Simulation summary

According to a mean-field microkinetic model on rev-vdW-DF2 (worse than guessing on published processes), a Rh(100) substrate under thermal ALD cycles of Rh(MeCp)(chd) followed by N₂H₄ (doses: 10 Pa for 2 s then 100 Pa for 10 s, with 5 s purges, chd: 1,3-cyclohexadiene) (remark: this model missed its lab check; the model has no sink for the precursor's carbon, so any that stays limits growth; self-limited growth; the cycles swing, perhaps falsely, and their mean is taken) has a net growth per cycle (GPC) of Rh at 400 °C of 0.46 atoms/nm². At the G0W0@ωB97X-D3(BJ)//ωB97X-D3(BJ) level, gaseous Si3H8 (name: trisilane) shows an ionization energy of occupied level 7, counted from the highest, degenerate levels grouped of 16.5 eV, an ionization energy of occupied level 8, counted from the highest, degenerate levels grouped of 17.9 eV and an ionization energy of occupied level 9, counted from the highest, degenerate levels grouped of 19.0 eV. According to r2SCAN meta-GGA, C-doped AlP (F-43m, 7.6×10²⁰ cm⁻³, 3.12% of P sites substituted) (periodic array of neutral dopants, at the undoped r2SCAN lattice, no spin-orbit coupling) (remark: the same calculation in HSE06 missed its lab check) has a calculated Δ(E_C − E_V) on doping for the host-like band edges of -0.011 eV. At the ωB97M-V//PBE0-D3(BJ) level, the gas-phase reaction AlMeCl2(PMe3) → AlMeCl2 + PMe3 (remark: this method missed its lab check) shows a reaction free energy at 500 K and 1 bar of 36 kJ mol⁻¹ and a reaction free energy at 700 K and 1 bar of 1 kJ mol⁻¹. According to r²SCAN+rVV10, C54-type TiSi₂(001), clean and reconstructed, after F adsorption at 0.6 nm⁻² (1.57 nm² cell) (remark: a rebuilt layer, which a real surface needn't reach) has a total number of ruptured back bonds in the cell of 5. According to r²SCAN+rVV10, an F atom (bonded to C, and to Hf of the surface) of intact adsorbed CHF3 on fluorinated (1̄11) surface of monoclinic HfO₂ with 18.3 F atoms per nm² (coverage 0.76 per nm²) (remark: the surface is metastable, as it has a lower form) has a d_F-C of 1.39 Å, a F–Hf(surf) bond length of 2.60 Å and a vertical offset Δz from the highest non-H atom of the pre-adsorption surface of 0.3 Å. According to harmonic transition-state theory on RPBE//rev-vdW-DF2, the reaction CH3CH2I* → C2H5* + I* on Ir(111) precovered with 4.8 I per nm² (1.03 nm² cell) (remark: further bonds break past the saddle) has a log10 of the reverse rate coefficient in s⁻¹ per surface site at 300 °C, for unit coverages of the reacting species of 6.8. According to HSE06 on r²SCAN+rVV10 geometries, polar orthorhombic (Pca21) Hf0.5Zr0.5O2 (clamped to the polar phase's (011) plane at -3% biaxial strain, in its own lowest orientation, one quasi-random Hf16Zr16O64 cell) (remark: not checked against measurements) has a HOMO energy relative to the polar Pca2_1 film, anion-aligned of 0.00 eV and a CBO with respect to the polar Pca21 film, aligned at the anions of 0.00 eV. At the PBE0-D3(BJ)//ωB97X-D3(BJ) level, the ligand-exchange pathway from SiCl(CH₃)₃ + GeH₄ to SiH(CH₃)₃ + GeH₃Cl in the gas phase (remark: not checked against measurements) shows an activation enthalpy at 298 K relative to the separated reactants on the singlet surface of 199.2 kJ mol⁻¹. At the RPBE//rev-vdW-DF2 level, the Si₂H₆* → SiH₃SiH₂* + H* step on IrSi(011) with Si termination, axes b < a < c, and 5.1 F per nm² preadsorbed (1.57 nm² cell) (remark: an adsorbed state may be short-lived; it may split as it lands; the reactant is unbound in this method, so this means little) shows an activation energy from the adsorbed reactant of 0.18 eV. At the HSE06 on r²SCAN geometries level, an O atom (of a hydroxyl; neighbours Ga at 2.07 Å (which has 5 O), Ga at 2.23 Å (6 O), In at 2.26 Å (6 O); H at 0.984 Å; 0.98 Å from the defect) at interstitial H (charge -1; as a hydroxyl; nearest metals Ga at 2.5 Å, In at 2.7 Å, Ga at 2.7 Å, In at 2.9 Å and Ga at 3.1 Å) in amorphous mixed oxide of indium, gallium and zinc in the atomic proportions 3:1:1 (remark: such values missed their lab check; a learned potential made the glass; it may ionize in a larger cell; metals trap two of the electrons, and in HSE06 such forms are almost never as stable as charge +1; includes a lasting rearrangement of the glass) shows a ¹⁷O NMR quadrupolar coupling parameter C_Q of -6.14 MHz and a quadrupolar asymmetry parameter η_Q of 0.14. At the rev-vdW-DF2 level, the dissociation of adsorbed HCOOH into adsorbed CHOH and O on C₆H₆-precovered Mo(110) (1.7 C₆H₆ per nm²) (1.75 nm² cell) (remark: not checked against measurements) shows a ΔE_r (each adsorbed species calculated separately) of -1.07 eV. According to r2SCAN meta-GGA, the V_Ta–P complex in TaC (Fm3̄m, no. 225) (remark: not checked against measurements; the small cell strains the interstitial, raising its energy) has a common logarithm of the vacancy content per matrix atom that puts half of the P in P–vacancy complexes at 100 °C of -79.5, a common logarithm of the vacancy content per matrix atom that puts half of the P in P–vacancy complexes at 400 °C of -44.1 and a common logarithm of the vacancy content per matrix atom that puts half of the P in P–vacancy complexes at 800 °C of -27.8. According to rev-vdW-DF2//r²SCAN+rVV10, F-covered Ru(101̄0) at a coverage of 1.1 F atoms/nm², starting from the clean surface (0.92 nm² cell) (remark: r2SCAN+rVV10 missed its lab check on level shifts; r2SCAN+rVV10's magnetism here may be an artefact) has a work function of 5.31 eV and a Φ(modified) − Φ(unmodified) of 0.30 eV. According to r²SCAN+rVV10, the band of the Si-O stretch of OH bonded to Si (2 modes per cell) at the reacting site before the step O-H* + SiMe3(NMe2) → O-SiMe3* + HNMe2 on β-Si₃N₄(0001) with 6.0 OH/nm² and 6.0 NH/nm² (1.5 nm² cell) (remark: such values missed their lab check in r2SCAN+rVV10) has an intensity-weighted band center in the harmonic approximation of 920 cm^-1 and a harmonic frequency ω of the deuterated analog (D for H) of 918 cm^-1. At the transition-state theory on r²SCAN+rVV10 level, the reaction SiH2Br2(g) → SiH2Br* + Br* (dissociative adsorption; SiH2Br goes to the Si rest atom and Br to the Si adatom) at an adatom and the nearest rest atom (bare Si and bare Si) on unpassivated Si(111)-2×2 surface with silicon adatoms (1.54 nm² cell) (remark: this method missed its lab check on barriers; a lower path may exist) shows a log10 of the rate in s⁻¹ per unoccupied site for gas-phase reactant at 1 Torr crossing the barrier at 400 °C of 1.8, a log10 of the rate in s⁻¹ per unoccupied site for gas-phase reactant at 1 Torr crossing the barrier at 600 °C of 1.8, a log10 of the rate in s⁻¹ per unoccupied site for gas-phase reactant at 1 Torr crossing the barrier at 800 °C of 1.8, a log10 of the rate in s⁻¹ per unoccupied site for gas-phase reactant at 1 Torr crossing the barrier at 1000 °C of 1.8, a base-10 logarithm of the rate constant (s⁻¹) at 400 °C, with the adsorbed state as the initial state of 10.0 and a base-10 logarithm of the rate constant (s⁻¹) at 600 °C, with the adsorbed state as the initial state of 10.5. At the r²SCAN on HSE06 geometries level, the complex formed by a Ti atom occupying a Zr lattice site and a La atom occupying a Zr lattice site (TiZr–LaZr) in monoclinic ZrO₂ (P2₁/c, no. 14) (charge 0, spin 1/2, about C1 symmetry, nucleus: Ti with 6 O at 1.85 to 2.14 Å, part of the defect, 2.89 Å from the atom with the most spin) (remark: not checked against measurements; a lower, rearranged state exists) shows a quadrupole coupling constant eQV_zz/h for titanium-47 of -17.4 MHz. At the HSE06 on r²SCAN geometries level, a Ga atom (bonded to 5 O; 2.80 Å from the defect) at interstitial H (charge +1; as a hydroxyl; nearest metals Ga at 2.5 Å, Ga at 2.5 Å, Ga at 2.8 Å, Ga at 2.8 Å and In at 3.0 Å) in amorphous mixed oxide of indium, gallium and zinc in the atomic proportions 1:4:1 (remark: such values missed their lab check; a learned potential made the glass) shows a C_Q(⁷¹Ga) of -9.8 MHz. At the r²SCAN+rVV10 level, the ligand transfer Cl* + Hacnac → acnac* + HCl (acnac = 4-iminopent-2-en-2-olate), which hands acnac to a top Mg atom (originally bonded to 5 Cl) on MgCl₂(101̄4) facet (1.56 nm² cell) shows a q_TS(Cl) of the reacting atom (Bader) of -0.39 e, a q_TS(H) of the reacting atom (Bader) of 0.35 e, a q_TS(O) of the reacting atom (Bader) of -1.35 e and a q_TS(N) of the reacting atom (Bader) of -1.42 e. At the detailed balance with unit sticking on RPBE//rev-vdW-DF2 level, atomic fluorine adsorbed on Al-terminated Ni₂Al₃(101̄1) (remark: the same calculation in rev-vdW-DF2 missed its lab check on binding energies) shows a log10 of the desorption rate constant in s⁻¹ at 200 °C of -44.1, a log10 of the desorption rate constant in s⁻¹ at 300 °C of -33.8 and a log10 of the desorption rate constant in s⁻¹ at 400 °C of -26.6. At the r2SCAN meta-GGA level, the complex formed by a P-on-In antisite defect and a P-on-In antisite defect (PIn–PIn) in ZB InP (charge +2, Cs symmetry, local vibrational mode: the 3rd highest of 12 found about its light atoms) (remark: the defect has a further local mode, which wasn't calculated; further local modes may be missing; may depend on the cell's size and k-points) shows a squared mass-weighted eigenvector weight on the defect's P having the shorter P-P nearest-neighbor distance of 0.51, a proportion of the vibrational mode's kinetic energy localised on one phosphorus atom 2.23 Å from the defect's phosphorus of 0.10, a fraction of the mode's kinetic energy on one P atom 2.28 Å from the defect P (larger fraction of 2 such atoms) of 0.10, a mode localisation by kinetic energy fraction on the more weakly participating of 2 P neighbours 2.28 Å from the defect's P of 0.10, a proportion of the vibrational mode's kinetic energy localised on one phosphorus atom 2.25 Å from the defect's phosphorus of 0.06 and a fraction of the mode's kinetic energy on the defect P whose nearest-P distance is the longer of 0.04. According to HSE06 hybrid DFT, Re on Ga's site in wurtzite GaN (P63mc) (charge +3, spin 1/2, about Cs symmetry, nucleus: N with 1 Re at 1.86 Å and 3 Ga at 2.06 to 2.14 Å, 1.86 Å from the atom with the most spin) (remark: the sign means little, as η is near 1) has a ¹⁴N nuclear quadrupole coupling constant of -0.53 MHz and an electric field gradient asymmetry parameter of 0.93. At the one-shot HSE06 on r²SCAN+rVV10 orbitals and geometries level, a free-standing (110)-cut membrane of rutile-structured TiO₂ (P42/mnm) comprising 6 cationic layers (2×1 cell, bare, doped with 2 Lu for Ti and 1 O vacancy per 38 Å² cell, dopants in the middle layers) (remark: not checked against measurements; one-shot gaps come out too wide in this compound; the k-mesh can miss a band edge; 4f levels left out) shows an electron affinity (E_vac − E_C), higher-E_vac face of 5.28 eV, a lower-vacuum-level-side electron affinity of 4.37 eV and a calculated band-gap energy (counting any surface states) of 3.2 eV. According to HSE06 on r²SCAN+rVV10 geometries, Sc-doped tetragonal (P42/nmc) ZrO₂ with Sc on 12.5% of cation sites and compensating vacancies on 3.12% of O sites (clamped to the polar phase's (111) plane at +2% biaxial strain, in its own lowest orientation, one quasi-random Zr28Sc4O62 cell) (remark: the same calculation in r2SCAN+rVV10 missed its lab check; the tetragonal cell is distorted, and is tetragonal only on average) has a total energy minus that of the monoclinic film of -22.5 meV per formula unit.